Simulation summary

According to PBEsol, tetragonal Al2YLa5C2 [I4/mmm, No. 139] (remark: doubtful: the cell and its end members may not have kept one structure) has an energy relative to the composition-weighted average of Y3AlC and La3AlC in their Pm-3m forms of 15.65 meV/atom.
At the PBEsol level, tetragonal AlY2LaC [P4/mmm, No. 123] (remark: doubtful: the cell and its end members may not have kept one structure) shows an energy relative to the composition-weighted average of Y3AlC and La3AlC in their Pm-3m forms of 37.98 meV/atom.